Calculated properties

PBEsol gives BaCaGeS4 (P21/m, monoclinic) a ΔE_f of -1.5 eV per atom.
r²SCAN+rVV10 predicts that NbPt3Se6Te2 (P3m1) (remark: doubtful: it includes the strain energy of another functional's geometry) has a ΔE_f of -0.5 eV per atom.
PBEsol predicts that ordered Hf0.75Ti0.25O2 (P-4m2, tetragonal) has a ΔE_f of -3.4 eV per atom.
MACE-MPA-0 (machine-learned potential) gives Ca3La6BC2Pb3 (C2/m, monoclinic) a ΔE_f of -0.4 eV per atom.
N12 gives Sr2Pt4AgAs3 (P-4m2, tetragonal) a ΔE_f of -0.6 eV per atom.
r²SCAN+rVV10+SOC gives MgPb4S3Se2 (I4/mmm, tetragonal) (remark: doubtful: it includes the strain energy of another functional's geometry) a ΔE_f of -0.7 eV per atom.
WC gives Cs4CdIn2Cl12 (R-3m) (remark: doubtful: it includes the strain energy of another functional's geometry) a ΔE_f of -1.6 eV per atom.
MACE-MPA-0 (machine-learned potential) gives SnPt3Te8 (C2/m, monoclinic) (remark: doubtful: it includes the strain energy of another functional's geometry) a ΔE_f of -0.4 eV per atom.
PET-OMAD-S (machine-learned potential) predicts that Rh2Al2Sn (P-3m1, trigonal) has a ΔE_f of -0.7 eV per atom.
rVV10 predicts that CSe2 (P42/mnm, tetragonal) has a ΔE_f of 0.7 eV per atom.
LAK gives MgAl2O4 (Cmce, orthorhombic) (remark: doubtful: it includes the strain energy of another functional's geometry) a ΔE_f of -3.2 eV per atom. When MgAl2O4 (Fd-3m) is measured, the formation enthalpy is -2299.1 kJ/mol (298.15 K, oxide melt solution calorimetry).
PBEsol predicts that In6GaAs6Sb (R3m, rhombohedral) (remark: doubtful: it includes the strain energy of another functional's geometry) has a ΔE_f of -0.2 eV per atom.